DFT results

ZrGeTe3 (space group Pnma) was studied in DFT-r2SCAN, where its shear modulus equals 10 GPa and its Young's modulus equals 25 GPa.